First-principles data

rhombohedral SrCaO₂ (No. 166) by PET-OMat-S (machine-learned potential) -> B_0 92 GPa
monoclinic LiCuGa₂Se₂S₂ (No. 5) by HSE06 -> theoretical electronic band gap 2.5 eV
tetragonal SrMg₂Bi₂ (No. 139) by PBEsol (remark: without LO-TO splitting) -> maximum zone-center phonon frequency (no LO-TO splitting) 241 cm-1
FeRh2In (P4/mmm), at 9 GPa by HSE06 -> theoretical electronic band gap 0.0 eV